bare Co(0001) surface, ordered monolayer of the carboxylic acid C5H10O2 (R-COOH → RCOO* + ½ H2, R = butyl), grafting density 4.76 molecules/nm², 1 per simulation cell by r2SCAN+rVV10 on rev-vdW-DF2 geometries (remark: not checked against measurements) -> reaction energy per molecule (from the uncoated surface and the gas, negative if favourable) -1.38 eV, work function of the uncoated surface 5.11 eV